Computed values

[GGA-PBEsol] intermetallic Co6Cu (R-3m): lattice constant a = 2.455 Å, lattice constant c = 42.37 Å, density = 9.394 g/cm³, mean distance to the nearest neighbour = 2.427 Å, shortest distance between two atoms = 2.415 Å
[GGA-PBE] face-centered cubic strontium, La_{Sr}, 12.5% La substitution: lattice constant a = 5.930 Å, mean distance from the doped site to its 12 nearest neighbours = 4.193 Å, change in volume per atom = -4.193 %
[GGA-PBE] L12 Pd3Fe (Pm-3m): lattice constant a = 3.888 Å; vs experiment: a = 3.852 Å (AuCu3 type, 296 K, partially ordered, 12% Pd on Fe sites, neutron powder diffraction)
[GGA-PBEsol] Bi2STe2, free-standing 2D crystal: lattice constant a = 4.217 Å, mean distance to the nearest neighbour = 2.996 Å, height between the outermost atoms = 7.006 Å, mean distance from S to its 6 nearest neighbours = 2.981 Å